formula & system & method & remark & QCC C_Q for In-115 [MHz] \\
\hline
amorphous In-Zn oxide (In:Zn = 2:1) & In atom (bonded to 6 O; 3.86 Å from the defect) at an O vacancy (charge +2; the missing O was bonded to 4 In; nearest metals In at 2.1 Å, In at 2.3 Å, In at 2.5 Å, In at 2.6 Å and In at 3.3 Å) & LAK on r²SCAN geometries & such values missed their lab check, which had only other elements; a learned potential made the glass; the sign means little, as η is near 1 & 192 \\